First-principles data

dissociation of adsorbed BO into adsorbed B and O on Ir(211) | harmonic transition-state theory on rev-vdW-DF2 (remark: this method missed its lab check on barriers; the barrier may be too low, as DFT didn't follow the whole path) | log10 of the rate constant of the forward reaction in s⁻¹ at 200 °C -3.6 | log10 of the rate constant of the forward reaction in s⁻¹ at 300 °C -0.8 | log10 of the rate constant of the forward reaction in s⁻¹ at 400 °C 1.2 | log10(k_rev/s⁻¹) at 300 °C, per site at unit coverages 1.3
Cu native-oxide surrogate, Cu₂O(100) with 5.6 bridging OH per square nanometer, reaction Ru(cymene)(chd) → Ru(cymene)* + chd (with one of the surface's OH pulled off it and onto the Ru in the product's settled form; Ru(cymene)(chd) = (1,3-cyclohexadiene)(p-cymene)ruthenium), surface cell area 1.43 nm², p = 10 Pa | transition-state theory on HSE06-D3(BJ)//r2SCAN+rVV10 (remark: r2SCAN+rVV10 missed its lab check on sticking probabilities; a higher saddle may lie on the way; a lower path may exist; crowded by its periodic images; its electronic state is in doubt; the saddle may be that of another motion; with estimated vibrations) | log10 of net reaction events per site per second at 150 °C, disregarding competing reactions -20.1 | log10 of net reaction events per site per second at 250 °C, disregarding competing reactions -15.4 | log10 of net reaction events per site per second at 350 °C, disregarding competing reactions -13.4 | log10 of net reaction events per site per second at 450 °C, disregarding competing reactions -11.9
twin boundary on (101) in MnP-type NiSi | r²SCAN (remark: a lower structure may exist) | largest interstitial void radius, measured to the nearest nucleus 2.06 Å
NH₄⁺-assisted Mo–O cleavage by aqueous HF₂⁻ in the MoO₂(OH)-OMoO₂OH model of MoO₃, extra explicit H2O: 3, etchant: 1 mol/L, preassociated, pathway: metal binds incoming ligand first | PBE0-D3(BJ)/SMD//B3LYP-D4 (remark: this method missed its lab check; in ωB97M-V/SMD it lies below a neighboring minimum, so is no barrier from that side; includes the metal's uptake of water; the metal may hold too few waters; forms with a further bridge, which can be much lower, were left out) | Gibbs free energy of TS2 (Mo–O bond cleavage with 2 H transfers) relative to the separated reactants at 25 °C 1.0 kJ mol⁻¹